Simulation summary

Q: What does r2SCAN+SOC give for Pb on the In site (Pb(In)) (site 1 of 2) in Ca2In3 (Fdd2) (1 in 18)?
A: The density of states within about 0.4 eV of the Fermi level is 0.403 states/eV per atom.

Task: estimate the HSE06 result for the (10-11) AlFe3Ge surface (R-3m) (8.4 Å film) (remark: doubtful: it includes the strain energy of another functional's geometry).
Answer: surface energy 1.85 J/m2

Q: What does r2SCAN+rVV10 give for a nanosheet of BrFSn (P21/m) (2 layers)?
A: The calculated band gap is 3.75 eV.

Q: What does LDA give for N on the O site (N(O)) (site 2 of 2) in CaO3Sn2 (Pnma) (4.17% N)?
A: The net spin moment of the cell is 1 μB and the largest spin moment on one atom is 0.498 μB.

Q: What does PBEsol give for a neutral Sc-on-Ir antisite defect (Sc(Ir)) in B2 IrSc (Pm-3m) (32-atom cell) (remark: doubtful)?
A: The net spin moment of the cell is 0.404 μB and the largest spin moment on one atom is 0.092 μB.

Task: estimate the r2SCAN result for the (10-10) surface of Y2RuIn3 (P63/mmc) (10.0 Å film).
Answer: surface energy 1.04 J/m2

Task: estimate the HSE06 result for As16Li18Se2Th9 (C2/m) (middle pair).
Answer: calculated widest gap near the Fermi level 1.383 eV and calculated gap between filled and empty levels 0.000 eV

Q: What does vdW-DF3-opt2 give for V6Cr5In (Immm)?
A: The density of states within about 0.4 eV of the Fermi level is 0.914 states/eV per atom.